Calculated properties

PBE gives Li2ZrMoO4 in P-6m2 a calculated band gap of 0.0 eV.
PBE gives RuCoNiGe6 in P3m1 (+5.4% shear, axes [1-100] and [0001]) a calculated band gap of 0.0 eV.
AM05 gives AgCu11Al4 in P-4m2 a calculated band gap of 0.0 eV.
GW (G0W0 from PBE) gives Al3P2As in P3m1 a calculated band gap of 2.0 eV.
In the lab, unstrained Na2MoO4 (Fd-3m) shows an optical gap of 4.57 eV (absorption edge from [F(R)hv]^2 plot, UV-Vis diffuse reflectance). optB88-vdW gives Na2MoO4 in Cmcm (lattice fixed to that of Na2CrO4) a calculated band gap of 4.2 eV.
r2SCAN+rVV10 predicts that BaSrHf2O6 in P4/mmm ((001) biaxial strain, ε = +1.5%) has a calculated band gap of 4.1 eV.
HSE06@PBE gives AlAsO4 in P3121 (on the lattice of GaAsO4) a calculated band gap of 5.9 eV.
LDA predicts that Ru3Ni in Immm (at p = 1.5 GPa) has a calculated band gap of 0.0 eV.
SCAN gives CuIn2Te4 in I-4 ((100) biaxial strain, ε = +2%) a calculated band gap of 0.0 eV.
When InF3 (R-3c) is measured, the band gap is 8.2 eV. r2SCAN predicts that InF3 in Fm-3m has a calculated band gap of 1.3 eV.
revPBE gives RhPd in P4/mmm (on the lattice of CoPd) a calculated band gap of 0.0 eV.
PBEsol predicts that VCr3Si4 in R3 ((0001)-plane biaxial strain: +2.4%, cell clamped out of plane) has a calculated band gap of 0.0 eV.
PBEsol predicts that SnGeN2 in Ima2 ((010) biaxial strain, ε = +1.5%) has a calculated band gap of 0.8 eV.
PBE gives Ba3HfZr2O9 in Cmmm (lattice fixed to that of Ba3HfTi2O9) a calculated band gap of 3.4 eV.
HSEsol gives HfGeTi2O8 in Pmm2 a calculated band gap of 3.8 eV.
HSE06@PBE predicts that Cd6SSe2Te3 in Cm ((001)-plane biaxial strain: -2.25%, cell clamped out of plane) has a calculated band gap of 1.0 eV.